First-principles data

Within DFT-r2SCAN, HfTa$_2$Ru$_3$ [No. 65] is found to have a Hf atomic magnetic moment μ(Hf) of -0.04 μB.
Within r2SCAN+U+rVV10, Cs2RbTiBr6 [Pmmn] is found to have a Ti atomic magnetic moment μ(Ti) of 0.88 μB.
Mn2Ni5Ge [Pbam] was studied in DFT-r2SCAN, where its Mn atomic magnetic moment μ(Mn) equals 3.63 μB and its Ge atomic magnetic moment μ(Ge) equals -0.05 μB.
Within DFT-r2SCAN, Hf4CoNi [I422] is found to have a Co atomic magnetic moment μ(Co) of 0.80 μB and a Ni atomic magnetic moment μ(Ni) of 0.11 μB.
Within r2SCAN+rVV10, RbHgPuS$_3$ [No. 63] is found to have a Pu atomic magnetic moment μ(Pu) of 4.77 μB.
Within r2SCAN+rVV10, SrEuAsBr [No. 160] is found to have a Eu atomic magnetic moment μ(Eu) of 6.85 μB and an As atomic magnetic moment μ(As) of -0.06 μB.
Within r2SCAN+rVV10, Cs$_2$Sc$_2$PaTe$_6$ [No. 12] is found to have a Pa atomic magnetic moment μ(Pa) of 1.05 μB.
Within r2SCAN+rVV10, AgPuH$_2$Br$_8$ [No. 2] is found to have an Ag atomic magnetic moment μ(Ag) of -0.27 μB and a Pu atomic magnetic moment μ(Pu) of 4.01 μB.
Within DFT-r2SCAN, ScZrCo$_2$ [No. 123] is found to have a Sc atomic magnetic moment μ(Sc) of -0.31 μB, a Zr atomic magnetic moment μ(Zr) of -0.31 μB and a Co atomic magnetic moment μ(Co) of 1.31 μB.
Within r2SCAN+U, K$_3$CeBr$_6$ [No. 14] is found to have a Ce atomic magnetic moment μ(Ce) of 1.01 μB.
Within DFT-r2SCAN, Ta2MnFeIr2Zn2 [P-4m2] is found to have a Mn atomic magnetic moment μ(Mn) of 3.62 μB and a Fe atomic magnetic moment μ(Fe) of -2.40 μB.
Fr$_3$RhF$_7$ [No. 127] was studied in DFT-r2SCAN, where its Rh atomic magnetic moment μ(Rh) equals 0.58 μB.
cobaltarthurite (CoFe$_2$(AsO$_4$)$_2$(OH)$_2$·4H$_2$O) was studied in r2SCAN+U, where its Co atomic magnetic moment μ(Co) equals 2.62 μB.
Within DFT-r2SCAN, Hf3CoIrCuAl3 [P-6] is found to have a Hf atomic magnetic moment μ(Hf) of -0.05 μB, a Co atomic magnetic moment μ(Co) of 0.89 μB and an Ir atomic magnetic moment μ(Ir) of -0.07 μB.
Within DFT-r2SCAN, Ni$_2$PdPt$_5$ [No. 1] is found to have a Pd atomic magnetic moment μ(Pd) of 0.24 μB.
Fr$_2$AgPuBr$_6$ [No. 225] was studied in r2SCAN+rVV10, where its Pu atomic magnetic moment μ(Pu) equals 4.79 μB.
Within r2SCAN+U, Zn$_2$Cr$_2$O$_7$ [No. 15] is found to have a Cr atomic magnetic moment μ(Cr) of 0.84 μB.
Within DFT-r2SCAN, Fe$_2$Co [No. 164] is found to have a Co atomic magnetic moment μ(Co) of 1.92 μB.
Within DFT-r2SCAN, LaCo$_4$Cu [No. 187] is found to have a La atomic magnetic moment μ(La) of -0.22 μB.
Rb$_3$AcNp$_2$S$_6$ [No. 12] was studied in r2SCAN+rVV10, where its Np atomic magnetic moment μ(Np) equals 3.67 μB.
Within DFT-r2SCAN, Nb2Mn21C6 [Fm-3m] is found to have a Nb atomic magnetic moment μ(Nb) of -0.41 μB.
ordered K₁.₅Na₀.₅PuO₃ [C2/m] was studied in DFT-r2SCAN, where its Pu atomic magnetic moment μ(Pu) equals 3.61 μB.
Eu4NiTi3O12 [P-1] was studied in r2SCAN+U, where its Ni atomic magnetic moment μ(Ni) equals -1.69 μB.
Within DFT-r2SCAN, Sc$_8$CoAu$_2$ [No. 12] is found to have a Co atomic magnetic moment μ(Co) of 1.25 μB.